Computed values

At the GLLB-SC level, trigonal ordered Al0.5Ga0.5N (P3m1) (+2.4% uniaxial strain along [11-20], other dimensions held) shows a computed min. direct gap of 3.762 eV.
At the r2SCAN level, hexagonal AlTi4SiC2 (P-6m2) shows a formation energy of -0.86 eV atom⁻¹.